DFT results

With r²SCAN, we obtain for the P6₃mc phase of ZnO with 1.39% of its zinc atoms replaced by vanadium (5.9×10²⁰ cm⁻³) (periodic dopants in the neutral charge state, lattice vectors of the r2SCAN-relaxed undoped host, spin-orbit effects omitted) (remark: not checked against measurements) a band centre of the lowest spin-majority V d band within the conduction band, measured from the valence band maximum of 1.32 eV, a low-energy edge of the first majority-spin vanadium d level in the conduction band, referenced to the valence band top of 1.32 eV, a majority-spin lowest V d band top in the conduction band, referenced to the valence band maximum of 1.32 eV, a lowest majority-spin V d-level occupancy in the CB of 100 % and a PDOS weight on V of the lowest majority-spin V-d conduction-band level of 81 %.
Calculations on 3C-SiC (space group F-43m) doped with 3.0×10²¹ cm⁻³ V occupying 6.25% of the Si sites (periodic impurity array (q = 0), undoped r2SCAN latt. params., site sym. -42m, w/o SOC) with HSE06 on r2SCAN geometries (remark: not checked against measurements; another form is close in energy, and other methods may prefer it) yield a band centre of the lowest spin-majority V d band within the conduction band, measured from the valence band maximum of 3.38 eV, a low-energy edge of the first majority-spin vanadium d level in the conduction band, referenced to the valence band top of 2.91 eV, a majority-spin lowest V d band top in the conduction band, referenced to the valence band maximum of 3.98 eV, a lowest majority-spin V d-level occupancy in the CB of 0.0 % and a PDOS weight on V of the lowest majority-spin V-d conduction-band level of 62 %.